Computed values

r2SCAN meta-GGA run on CsLiSeO4 (F-43m, #216), (110) surface plane, thickness t = 5.8 Å finished: ionization potential = 5.94 eV
PBEsol+D3 run on CdSiPAs (Cc, #9), (010) surface plane, thickness t = 4.1 Å finished: ionization potential = 5.59 eV
HSE06+D3(BJ) run on VSn2S4Se2 (C2/m, #12), 2D form, 2-layer stack (remark: doubtful: this k-mesh is coarse for a metal) finished: ionization potential = 6.49 eV
WC run on ZrF4 (P21/c), (001) surface, 7.7 Å film finished: ionization potential = 9.78 eV